Simulation summary

compound, space group, system, theory, "interstitial's formation energy in mid-gap, from its element [eV]"
HgGa4Sb4Te, R3m, interstitial Mn, "the study of a defect (r²SCAN, against HSE06's band edges)", 0.41
ErVO4, I41/a, interstitial Mg, "the study of a defect (r²SCAN, against HSE06's band edges)", -2.26
scheelite-type BaMoO4, I41/a, interstitial Fe, "the study of a defect (r²SCAN, against HSE06's band edges)", 1.07
Cd7ZnTe8, F-43m, interstitial Mn, "the study of a defect (r²SCAN+rVV10, against HSE06's band edges)", 0.65